DFT results

Formula; Case; Method; Remark; Result
α-cristobalite SiO2(101) with a single-silanol density of 4.9 nm⁻²; band of the O-H stretch of weakly hydrogen-bonded OH bonded to Si (2 modes per cell) at the reacting site before the step O-H* + SiMe2(NMe2)2 → O-SiMe(NMe2)2* + CH4, lateral cell size 1.6 nm²; DFT (PBEsol); "not checked against measurements; rough, from few k-points"; in-plane IR intensity per cell (x + y) 1100 km/mol
clean Si(111)-2×2 with adatoms; band of the symmetric Si-H stretch of SiH3 bonded to Si (one mode per cell) at the reacting site after the step Si2H6(g) → Si2H5* + H* (at an adatom and the nearest rest atom (bare Si and bare Si)), 1.5 nm² cell; r²SCAN+rVV10; "not checked against measurements; this method's intensities are noisy on Si and Ge, and weak ones by twofold or more; the product may have lower forms"; IR intensity per cell with the field normal to the surface 0.1 km/mol